First-principles data

crystal	space group	theory	remark	E_f [eV/atom]
Pb3SnTeSSe2	C2/m	SCAN	doubtful: it includes the strain energy of another functional's geometry	-0.48
TiTaN	P3m1, No. 156	PET-OMAD-S (machine-learned potential)	-	-1.28
Cu2HPS4	P1, No. 1	r²SCAN+D3(BJ)	doubtful: it includes the strain energy of another functional's geometry	-0.35
GeBiTe3	P2_1/m, No. 11	r2SCAN	doubtful: it includes the strain energy of another functional's geometry	-0.09
Sn2SiTe2SeS	Cm, No. 8	r2SCAN	-	-0.28
Cd2ZnHg5S2Te6	Cm, No. 8	PBEsol	-	-0.25
V5Al3	I4/mmm, No. 139	HSE06	doubtful: it includes the strain energy of another functional's geometry	-0.26
ZrIrSi	Pnma, No. 62	mBEEF	-	-1.15
Ag2Ta2Se5S	Cm, No. 8	r2SCAN	-	-0.63
Mg3Zr2	R-3m	MS1	doubtful: it includes the strain energy of another functional's geometry	0.03
Li4SnPbI8	P-1, No. 2	PBEsol+D3	doubtful: it includes the strain energy of another functional's geometry	-1.43
In8Se3S	Cm, No. 8	PBEsol	-	-0.30
ThOPo	P4/nmm, No. 129	r²SCAN+D3(BJ)	-	-2.75
IrRh2Al3	P4/mmm, No. 123	HSE06	doubtful: it includes the strain energy of another functional's geometry	-1.30
La2Sc4Ge3O2	I4/mmm, No. 139	r²SCAN+rVV10	-	-1.86
Sc4Cu4Al4InSn3	Immm, No. 71	PBEsol	-	-0.38
SrAuP	P-6m2, No. 187	r2SCAN	-	-1.05
RuCoNi2	R-3m, No. 166	PET-OMat-S (machine-learned potential)	-	0.13
BaAg2Bi2	P2_1/m, No. 11	LDA	doubtful: it includes the strain energy of another functional's geometry	-0.44
RbNa2H3	Immm, No. 71	r2SCAN	-	-0.27
MnNi4Si5Ge	Cm	MACE-MPA-0 (machine-learned potential)	-	-0.24
PtNiAgAl3	P3m1, No. 156	HSE06	doubtful: it includes the strain energy of another functional's geometry	-0.49
Ti3Cu2Al4	C2/m	BEEF-vdW	doubtful: it includes the strain energy of another functional's geometry	-0.33
CsInBiH	P3m1, No. 156	AM05	-	-0.33
Ba2AuIn4Ge3	P-4m2, No. 115	PET-MAD-S 1.6 (machine-learned potential)	-	-0.46
HfGeTe	P4/nmm, No. 129	r2SCAN	doubtful: it includes the strain energy of another functional's geometry	-0.73
MgRhNiIn	F-43m, No. 216	r²SCAN+rVV10	-	-0.38
In4AlP3Sb2	I-4m2, No. 119	PET-OMat-S (machine-learned potential)	-	-0.17
GaNbO4	P2/c, No. 13	MACE-MPA-0 (machine-learned potential)	-	-2.42
Li2SiSe2S	Cmc2_1, No. 36	HSE06	-	-1.04
LuY2Fe9	R-3m, No. 166	N12	doubtful: it includes the strain energy of another functional's geometry	-0.02
Mg6Se4TeS	Cm, No. 8	PBEsol+D3(BJ)	-	-1.16